Simulation summary

| formula | space group | case | theory | remark | result |
|---|---|---|---|---|---|
| Ca<sub>2</sub>Pd<sub>2</sub>Al<sub>4</sub>SiGe | Amm2 | - | rMS-RPBEl | - | density of states within about 0.4 eV of the Fermi level 0.264 states/eV per atom |
| BaBiS<sub>2</sub>F (100) | P4/nmm | 10.3 Å film | vdW-DF3-opt1 | doubtful: it includes the strain energy of another functional's geometry | surface energy 0.67 J/m² |
| CaPtP | P63/mmc | - | DFT (PBEsol) | - | bulk modulus 101 GPa |
| BaAg2SiSe2Te2 | C2 | (100) surface, 7.3 Å film | HSE06 hybrid DFT | - | mean distance to the nearest neighbour 2.566 Å; distance between the film's outermost nuclei 7.170 Å; shortest distance between two atoms 2.265 Å |
| V<sub>2</sub>CS<sub>2</sub> | P-3m1 | ultrathin sheet, 2 layers | rVV10 | - | density of states within about 0.2 eV of the Fermi level 0.362 states/eV per atom |
| SrGa<sub>2</sub>Al | Pnma | - | DFT-LDA | - | density of states within about 0.4 eV of the Fermi level 0.337 states/eV per atom |
| Pb<sub>2</sub>SnSe<sub>2</sub>Te | P-3m1 | bismuth substituting for tellurium (Bi<sub>Te</sub>), 1 in 4 | mBEEF | doubtful | substitution energy 1.40 eV |
| TiBi<sub>2</sub> (010) | Fddd | 10.1 Å film | r2SCAN+D3(BJ)-ATM | - | density of states within about 0.2 eV of the Fermi level 0.697 states/eV per atom |
| RuIr<sub>3</sub>Si<sub>2</sub> | Pmc2<sub>1</sub> | - | DFT (PBEsol) | - | density of states within about 0.4 eV of the Fermi level 0.524 states/eV per atom |
| SrNiGa<sub>3</sub> | I4mm | neutral boron interstitial defect (B<sub>i</sub>), 25-atom cell, from the pure elements | r2SCAN+rVV10 | doubtful: it includes the strain energy of another functional's geometry | defect formation energy 1.28 eV |
| Ca<sub>2</sub>Rh<sub>4</sub>NiB<sub>4</sub> | Fmmm | gold substituting for rhodium (Au<sub>Rh</sub>) (site 1 of 2), 1 in 12 | HSE06 hybrid DFT | - | density of states within about 0.4 eV of the Fermi level 0.144 states/eV per atom |
| TiAu3Zn3 | R-3 | (10-11) surface, 11.0 Å film | DFT (PBEsol) | - | density of states within about 0.2 eV of the Fermi level 0.527 states/eV per atom; largest spin moment on one atom 0.000 μB |
| LaPdSi | P2<sub>1</sub>3 | - | r2SCAN+SOC | - | density of states within about 0.4 eV of the Fermi level 0.506 states/eV per atom |
| YScCSe | P-3m1 | - | r2SCAN meta-GGA | - | lattice constant a 3.644 Å; lattice constant c 12.78 Å |
| Hf<sub>2</sub>TiMoSi<sub>2</sub> | P2<sub>1</sub>/m | - | PET-MAD-S 1.6 (machine-learned potential) | - | bulk modulus 144 GPa |
| Ga7P3As3Sb | Cm | neutral P-on-As antisite (site 2 of 3), 42-atom cell, from the pure elements | MACE-MPA-0+D3(BJ) (machine-learned potential) | - | defect formation energy -0.23 eV |